First-principles data

Q: What does TASK give for interstitial-type O defect near the boundary of non-crystalline ZrO2 on non-crystalline Al2O3 (d = 1.2 Å from interface 2 (a-Al2O3 side), Al_1O_1Zr_1 neighbour shell at q = 0, Al_2Zr_1 at q = -2) (remark: one site in one model; the defect moves or rebonds away from this site; not converged with the cell's size; its depth differs with its charge; the same calculation in HSE06 missed its lab check)?
A: The 0/-2 CTL referenced to the VBM of amorphous ZrO2 is 1.45 eV.